Simulation summary

At the r2SCAN level, zincblende SiSn shows a formation energy of 0.15 eV/atom. According to r2SCAN, tetragonal Br8 Ca5 Cl2 in P4/n has a formation energy of -2.46 eV/atom. According to LDA, Hf2TiSe6 in P-3m1 (remark: doubtful: it includes the strain energy of another functional's geometry) has a formation energy of -1.24 eV/atom. According to PBE, C54 TiGe2 in Fddd has a formation energy of -0.42 eV/atom. According to r2SCAN, WNbIrPt in Pmm2 has a formation energy of -0.43 eV/atom. At the MACE-MPA-0 (machine-learned potential) level, tetragonal Ca1 Li4 N2 in I4_1/amd shows a formation energy of -0.53 eV/atom. According to PBE, K2TlIn in F-43m has a formation energy of -0.07 eV/atom. At the LDA level, monoclinic S5 Te3 W4 in Pm (remark: doubtful: it includes the strain energy of another functional's geometry) shows a formation energy of -0.63 eV/atom. According to PBE+U, monoclinic K2 Ni1 O7 V2 in P2 has a formation energy of -2.23 eV/atom. At the PBE level, Ti3Mn3Si8 in Pmm2 shows a formation energy of -0.23 eV/atom. According to RPBE, rocksalt SiC (remark: doubtful: it includes the strain energy of another functional's geometry) has a formation energy of 0.53 eV/atom. Experimentally, SiC (cubic, beta, F-43m) has a formation enthalpy of -65.3 kJ/mol (298.15 K). At the PBEsol level, tetragonal Hf1 O6 Pb2 Sn1 in P4/mmm shows a formation energy of -1.99 eV/atom. According to PET-MAD-S 1.6 (machine-learned potential), cubic Ga1 Sb1 in Fm-3m has a formation energy of 0.06 eV/atom. When Ga1 Sb1 (F-43m) is measured, the formation enthalpy is -9.9 kcal/mol (298 K). According to PET-OMat-S (machine-learned potential), NiAgCu2 in Pmm2 has a formation energy of 0.14 eV/atom. According to r2SCAN, rhombohedral Hf1 O6 Pb2 Ti1 in R3m (remark: doubtful: it includes the strain energy of another functional's geometry) has a formation energy of -2.71 eV/atom. At the PBEsol level, Sn2Ge5Si5 in Pm shows a formation energy of 0.08 eV/atom.